r2SCAN+rVV10 predicts that a 2-atom Ni cluster on Ru(0001), with a quarter layer of O in hcp hollows (2×2) (lowest flat-lying form) (remark: the slab's magnetism may be an artefact) has a shortest Ni-Ni distance within the cluster of 2.29 Å, a shortest distance to a surface O atom of 1.95 Å, a net Bader charge on the cluster of 0.55 e, a net Hirshfeld spin moment on the cluster of 1.8 μB and an adhesion energy against the free cluster frozen in this shape (positive if bound) of 5.52 eV.